First-principles data

Crystal  System  Functional  Remark  Result
a rearranged form of amorphous Si3N4 with NH2 and NH, after adsorbing 5.2 HF per nm²  1.16 nm² cell  r2SCAN+rVV10  a rebuilt layer, which a real surface needn't reach; from a provisional projection; one patch of a glass that a learned potential made  bond-averaged ICOHP before surface treatment for the retained back bonds to silicon of a raised surface nitrogen atom binding 2 added H -7.25 eV; ICOHP on the modified surface averaged over the intact backbonds to Si neighbors of a raised surface N bearing 2 added H -8.74 eV
gaseous SiMeEt  name: ethyl(methyl)silicon  ωB97M-V//ωB97X-D3(BJ)  -  Si 3p character of the excess-electron orbital in the relaxed anion 92 %; H 1s character of the excess-electron orbital in the relaxed anion 6 %; RMS radius of the excess-electron orbital in the relaxed anion 2.1 Å
La/F co-doped Hf0.5Zr0.5O2 (antipolar o-phase, Pbca, 6.25% La on cation sites, 3.12% F on anion sites)  fully relaxed Hf15Zr15La2O62F2 supercell, one special quasi-random structure  r2SCAN+rVV10  -  CN_eff(O) 3.4; average bond distance of O to its bonded neighbors 2.148 Å; CN_eff(F) 2.7; average bond distance of F to its bonded neighbors 2.228 Å
non-crystalline In–Ga–Zn oxide with [In]:[Ga]:[Zn] = 1:3:2  Zn atom (bonded to 5 O; 3.95 Å from the defect) at an O vacancy (charge +2; the missing O was bonded to 1 In and 2 Ga; nearest metals Ga at 2.2 Å, In at 2.6 Å, Ga at 3.0 Å, Zn at 3.4 Å and In at 3.5 Å)  LAK on r2SCAN geometries  such values missed their lab check; a learned potential made the glass; includes a lasting rearrangement of the glass  ⁶⁷Zn C_Q -26.0 MHz
gas-phase dissociative ionisation to a cation made up of loosely bound fragments (SnH2(CO) + e⁻ → SnH2⁺ + CO + 2e⁻)  -  CCSD(T)//ωB97X-D3(BJ)  not checked against measurements  reaction threshold energy from thermochemistry at 0 K 8.13 eV
hydroxylated monoclinic ZrO2 (-111) surface with a bridging OH density of 4.5 nm⁻²  reaction Ru(tmm)(CO)3 → Ru(tmm)(CO)2* + CO (Ru(tmm)(CO)3 = tricarbonyl(trimethylenemethane)ruthenium), in-plane cell area 1.33 nm²  optB88-vdW//r2SCAN+rVV10  r2SCAN+rVV10 missed its lab check on barriers  activation barrier from the adsorbed state 1.44 eV; saddle-point energy relative to the isolated reactants 0.63 eV
polar orthorhombic (Pca21) ZrO2 with Sr on 3.12% of the cation sites and compensating vacancies on 1.56% of the O sites  (111) film, +3% biaxial strain, Zr31SrO63 SQS cell, homogeneous polarization switching via Pbcm with O crossing the cation planes  r2SCAN+rVV10  -  mean anion travel with respect to the cation sublattice 0.832 Å; path-averaged dynamical charge of the anion -2.01 e
the gas-phase ligand exchange MoOF4 + Si2H6 → MoH(O)F3 + SiH3SiH2F  -  transition-state theory with Eckart tunneling on r2SCAN-D4//ωB97X-D3(BJ) (ωB97X-V for some structures)  not checked against measurements  log₁₀ of the rate coefficient in cm³ molecule⁻¹ s⁻¹ at 100 °C in the high-pressure limit -25.6; log₁₀ of the rate coefficient in cm³ molecule⁻¹ s⁻¹ at 200 °C in the high-pressure limit -23.1; log₁₀ of the rate coefficient in cm³ molecule⁻¹ s⁻¹ at 300 °C in the high-pressure limit -21.5; log₁₀ of the rate coefficient in cm³ molecule⁻¹ s⁻¹ at 400 °C in the high-pressure limit -20.3
Al,Y-codoped polar orthorhombic (Pca2_1) Hf0.5Zr0.5O2 with Al on 6.25% and Y on 6.25% of the cation sites and compensating vacancies on 3.12% of the O sites  fully relaxed Hf14Zr14Al2Y2O62 supercell, one special quasi-random structure  r2SCAN+rVV10  not checked against measurements; uncertain, as one strain is very soft  polycrystalline bulk modulus in the Hill approximation 203 GPa; polycrystalline shear modulus in the Hill approximation 80 GPa
substitutional Ni at a site 4.6 Å below the Pt(111) surface  -  r2SCAN+rVV10 on rescaled rev-vdW-DF2 geometries  the same calculation in rev-vdW-DF2 missed its lab check on pure metals; magnetic, but relaxed without spin  substitution energy relative to bulk Pt and ferromagnetic bulk Ni -0.20 eV
[Ru(C3H4N2)(H2O)5]^3+ + C3H4N2 <=> [Ru(C3H4N2)2(H2O)4]^3+ + H2O (aqueous)  ligand, in any protonation state: imidazole  PBE0-D3(BJ)/SMD//B3LYP-D4 with 12 explicit outer waters  the same calculation in ωB97M-V/SMD missed its lab check; the method's mean absolute error on like measurements is 2.2 log units  log10 of the association constant at 25 °C 9.2
V_O defect in amorphous In-Ga-Zn oxide, In/Ga/Zn = 4/1/1  mean value over samples  HSE06 + transition-state theory with r2SCAN prefactors  a learned potential made the glass; not checked against measurements  activation energy for defect diffusion (charge +2, 100–400 °C) 1.36 eV